Simulation summary

The reaction O-H* + InEt3 → O-InEt2* + C2H6 (first ligand exchange) on hydroxylated α-Al<sub>2</sub>O<sub>3</sub> (0001) with a bridging OH density of 15.3 nm⁻² (1.37 nm² supercell) was studied in r2SCAN+rVV10, where its equilibrium length of the product's newly created In-O bond equals 2.09 Å.